AlGa2As3(11-20) surface (P3m1), t_film = 4.1 Å by PBEsol -> ionization energy 5.4 eV